formula; space group; system; method; remark; largest wavenumber from the one-atom partial Hessian (rest of the lattice frozen) [cm^-1]; Einstein wavenumber along the intermediate principal axis (all other atoms fixed) [cm^-1]; ν̃_E (softest axis, all other atoms fixed) [cm^-1]
baddeleyite (zirconium(IV) oxide); -; Ca_Zr–C_O complex, charge -2, at a 3-fold site of O, C1 symmetry, atom: the defect's C, with 1 O and 3 Zr as neighbours; DFT (r2SCAN); -; 725; 457; 447
alpha-germanium; -; Fᵢ–S_Ge complex, at the measured lattice, charge +1, C3v symmetry, atom: the defect's S, with 4 Ge as neighbours; DFT (r2SCAN); the cell may be too small; 238; 237; 199
monoclinic hafnium(IV) oxide; P2₁/c, monoclinic; Hᵢ–La_Hf complex, charge +1, C1 symmetry, atom: the defect's H, with 1 O, 1 Hf and 1 La as neighbours; DFT (r2SCAN); -; 3401; 836; 705
cubic yttrium sesquioxide; Ia-3, cubic; Oᵢ–Hᵢ complex, charge +1, C1 symmetry, atom: the defect's O, with 1 O and 3 Y as neighbours; DFT (r2SCAN); the structure may be metastable in r2SCAN; 662; 519; 311
ordered Hf₀.₅Zr₀.₅O₂; Pc, monoclinic; Y_Hf–C_O complex, polar orthorhombic phase, Hf and Zr in alternate (001) planes, charge -1, at a 4-fold site of O, C1 symmetry, atom: the defect's C, with 1 O, 2 Zr, 1 Hf and 1 Y as neighbours; DFT (r2SCAN); -; 803; 586; 528
zinc-blende GaAs; F-43m; Mg on Ga's site next to S on As's site, charge 0, C3v symmetry, atom: the defect's S, with 3 Ga and 1 Mg as neighbours; DFT (r2SCAN); -; 255; 245; 245
cubic boron monoarsenide; -; Hᵢ–As_B complex, charge 0, C3v symmetry, atom: the defect's H, with 1 As as neighbours; DFT (r2SCAN); -; 1856; 1008; 1007
3C-carborundum; -; P_Si–C_Si complex, 3C polytype, charge +1, Cs symmetry, atom: the defect's P, with 4 C as neighbours; DFT (r2SCAN); -; 521; 512; 481
wurtzite ZnO; P63mc; Ag on Zn's site next to Si on Zn's site, charge +2, C1 symmetry, atom: the defect's Si, with 4 O as neighbours; DFT (r2SCAN); -; 649; 607; 601